Computed values

RPBE run on Sb at the bcc Mo Σ17 (530)[001] symmetric tilt grain boundary, area per solute atom of 0.87 nm² (remark: the same calculation in r2SCAN missed its lab check) finished: E_seg,min (from a bulk Mo substitutional site, negative if bound) = -0.90 eV